Calculated properties

LAK on r²SCAN geometries predicts that an O atom (bonded to 4 In; 3.55 Å from the defect) at interstitial H (charge -1; as H on metal; nearest metals Ga at 1.6 Å, In at 2.3 Å, In at 3.0 Å, Ga at 3.4 Å and In at 3.5 Å) in a-InGaO (In:Ga = 3:1) (remark: such values missed their lab check; a learned potential made the glass; usually not the lowest form at this charge; includes a lasting rearrangement of the glass) has a ¹⁷O quadrupole coupling C_Q (eQV_zz/h) of -1.53 MHz.
transition-state theory on RPBE//r²SCAN+rVV10 gives the reaction MeOH → OMe* + H* (dissociative adsorption) on m-WO3(001) (clean) (slab model with a 1.08 nm² lateral cell) (remark: r2SCAN+rVV10 missed its lab check on barriers; the saddle may be that of another motion) a log10 of the rate constant in s⁻¹ from the adsorbed state at 400 °C of 2.5.